V at the (10-12)[1-210] symmetric tilt grain boundary of hcp Ru (area per solute atom of 0.69 nm²) was studied in PBEsol (remark: the same calculation in r2SCAN missed its lab check), where its impurity segregation energy from substitutional solution in bulk ruthenium, energetically most favourable site (negative if bound) equals -0.41 eV.